According to r2SCAN shifted to the HSE06 gap, EuLi₂GeS₄ (I4̄2m) has a refractive index at 589 nm (across c) of 2.33 and a refractive index at 589 nm (along c) of 2.29.
At the r2SCAN shifted to the HSE06 gap level, UY₂Ba₃O₉ (P3̄m1) shows a refractive index at 589 nm (across c) of 1.99 and a refractive index at 589 nm (along c) of 2.01.
At the r2SCAN shifted to the HSE06 gap level, Na2Mg3Cl8 (R-3m) shows a refractive index at 589 nm (across c) of 1.66 and a refractive index at 589 nm (along c) of 1.65.
At the r2SCAN+U shifted to the HSE06 gap level, CoPbRb₂O₄ (I4̄) shows a refractive index at 589 nm (across c) of 2.57 and a refractive index at 589 nm (along c) of 2.15.